Computed values

| formula | symmetry | system | functional | remark | result |
|---|---|---|---|---|---|
| Pd2Si | P31m | Co substituting for Si (site 2 of 2), 1 in 9 | r2SCAN | - | substitution energy E_sub 2.18 eV |
| ScNiGa2(001) | Cmcm | 12.8 Å film | BEEF-vdW | - | N(E) within ~0.2 eV of EF 0.588 states/eV per atom |
| Mo4C3 | R3m | neutral Mo-site vacancy (site 1 of 4), 28-atom cell | r2SCAN | - | mean outward displacement of first-shell atoms from the defect site 0.021 Å; maximum displacement of a host atom from its unrelaxed position 0.124 Å |
| Al5P2As2Sb(010) | Cm | 4.0 Å film | HSE12s | - | calculated min. direct gap 2.713 eV |
| MgSc2O(11-20) | R3m | 6.4 Å film | PBEsol | - | surface energy γ 1.21 J m-2 |
| MgMoF6 | R-3 | In incorporated on the Mo sublattice, 1 in 4 | r2SCAN | doubtful: the average over energy may be far from the value at the Fermi level itself, and can even change the other way | N(E) within ~0.4 eV of EF 0.256 states/eV per atom |
| Sr2PbO4-type dicadmium stannate | - | Be incorporated on the Sn sublattice, 1 in 4 | r2SCAN0 | - | calculated electronic gap between occupied and empty levels 2.205 eV; net magnetic moment of the simulation cell (spin only) 2 Bohr magnetons; largest local spin magnetic moment μ_spin 0.679 Bohr magnetons |
| Ga12Al6O2N13As3 | P31m | middle pair | SevenNet-l3i5 (machine-learned potential) | doubtful: the cells may differ in a second way, such as a distortion that only some of them made, so their differences needn't come from the stated change | pair binding energy (negative = bound) -0.268 eV |